Ta$_2$AgAl$_3$ in P6$_3$/mmc | EAM (force field) (remark: doubtful: it relaxed to a cell whose proportions differ from the given one's by over 8%) | lowest optical phonon frequency at Γ (imaginary shown as negative): -63.33 cm⁻¹
LaRuFeSi$_2$ in I$\bar{4}$m2 | PBEsol | lowest optical phonon frequency at Γ (imaginary shown as negative): 137.4 cm⁻¹
HfZr$_2$S$_3$Te$_3$ in P1 | rVV10 | lowest optical phonon frequency at Γ (imaginary shown as negative): 51.89 cm⁻¹
TiAu$_2$Cu in P4/mmm | PET-OMat-S (machine-learned potential) | lowest optical phonon frequency at Γ (imaginary shown as negative): 77.43 cm⁻¹